Computed values

crystal, space group, system, method, remark, substitutional energy [eV]
hexagonal YGaO3, P63cm, "Nb substituting for Ga, 1 in 6", r2SCAN+rVV10, doubtful: it includes the strain energy of another functional's geometry, 0.06
inverse Heusler Fe2CoGe, -, "Mn_Fe (next to 4 Co and 4 Fe), 1 of 16 replaced", PBEsol, -, -0.03
trigonal Pt3TeSSe4, "P3m1, No. 156", "Cl_Se (site 4 of 4), 1 of 16 replaced", r2SCAN, doubtful: it includes the strain energy of another functional's geometry, 0.41
tetragonal Mg9InSn2, "P4/mmm, No. 123", "Zn_In, 1 of 4 replaced", r2SCAN, -, 0.49
rhombohedral Ba6RhPd2Au, "R3, No. 146", "Pt_Rh, 1 of 4 replaced", PBEsol, -, -1.21
tetragonal Ti5Se4, "I4/m, No. 87", "Y_Ti (12-fold site), 1 of 15 replaced", LDA, doubtful: it includes the strain energy of another functional's geometry, 1.55
stannite Cu2CdSnTe4, -, "Na_Cu, 1 of 8 replaced", r2SCAN+D3(BJ)+SOC, -, -1.13
Ca2Ir2GaAl, C2/c, "Ag substituting for Ir, 1 in 8", HSE06, doubtful, 1.08